Calculated properties

Task: estimate the DFT (r2SCAN) result for tetragonal ErNiSi2Zn (P4/nmm).
Answer: phonon-limited resistivity at 300 K along the most conductive direction (r2SCAN) 10.96 uOhm cm

Task: estimate the r2SCAN+rVV10, for the best-conducting or the mean polarisation result for trigonal Bi4InSb3Sn4 (P3m1) (remark: above a zero of ε1 at 0.44 eV that is too damped to count).
Answer: lowest plasmon energy for the most conductive or the average polarisation 14.21 eV